compound & system & functional & Hirshfeld charge on the Sn atom [e] & Hirshfeld charge on each 2-dimethylaminoethoxo ligand [e] & Hirshfeld spin population on the Sn atom & Hirshfeld spin population on each 2-dimethylaminoethoxo ligand \\
\hline
gaseous Sn(dmae)2⁺ & doublet, cation of: bis(2-dimethylaminoethoxo)tin & ωB97X-D3(BJ) & 0.57 & 0.21 & 0.56 & 0.22 \\